compound	space group	method	remark	result
Ag2GeTeSe2	Cmc2_1, No. 36	HSE06+D3	with a line 86% as strong at 264 cm⁻¹	HSE06 frequency of the most intense IR mode 309 cm⁻¹
Sn9Li2Rb3	Immm, No. 71	r²SCAN	-	crystallographic density Dx 5.21 g/cc; signed distance to the hull of all other phases (positive above) 46 meV/atom; cohesive energy 2.71 eV per atom; electronic density of states at the Fermi level N(EF) 0.32 per eV per atom
Li2PtH6 (lithium hexahydridoplatinate(IV))	Fm-3m, No. 225	r²SCAN	-	cell volume per atom 8.3 Å3/atom
Zr2Hf3Si4 (102)	P2_1/c, No. 14	r²SCAN	-	surface energy per unit area 2.05 J m-2